Computed values

With DFT-LDA, we obtain for Cu4NiCo (Cm, No. 8) a DOS within ~0.2 eV of EF of 0.845 states/eV per atom, a spin polarization near the Fermi level of -51.53 % and a maximum atom-resolved spin moment of 1.386 μ_B. With r²SCAN, we obtain for Pd4RhCa5 (P4/mmm, No. 123) a DOS within ~0.2 eV of EF of 0.361 states/eV per atom. With r2SCAN+rVV10, we obtain for Pt5Cr (P4/mmm, No. 123) a DOS within ~0.2 eV of EF of 1.174 states/eV per atom, a spin polarization near the Fermi level of 34.83 % and a maximum atom-resolved spin moment of 2.929 μ_B. With HSE, we obtain for a (10-10)-oriented surface of Al4GaFe7 (P-3m1, No. 164) (film thickness 3.5 Å) a DOS within ~0.2 eV of EF of 0.301 states/eV per atom, a spin polarization near the Fermi level of -16.49 % and a maximum atom-resolved spin moment of 3.107 μ_B. Calculations on the (010) surface of Hf3Pt2PdZnIn2 (Amm2) (12.9 Å film) with r²SCAN yield a DOS within ~0.2 eV of EF of 0.607 states/eV per atom. Calculations on the (10-11) surface of Ag5Al2 (R-3m) (10.0 Å film) with GGA-PBEsol (remark: doubtful: the cells may differ in a second way, such as a distortion that only some of them made, so their differences needn't come from the stated change) yield a DOS within ~0.2 eV of EF of 0.326 states/eV per atom. Calculations on BaCaCu2Si2 (P-3m1) with GGA-PBEsol yield a DOS within ~0.2 eV of EF of 0.696 states/eV per atom, a G_Hill of 28.89 GPa, a VRH Young's modulus of 74.95 GPa, a C11 of 113.1 GPa, a C12 of 58.39 GPa and a C13 of 40.00 GPa. Calculations on a (11-20)-oriented surface of In3Au4Sb3 (P3m1, No. 156) (film thickness 9.1 Å) with BEEF-vdW yield a DOS within ~0.2 eV of EF of 0.408 states/eV per atom.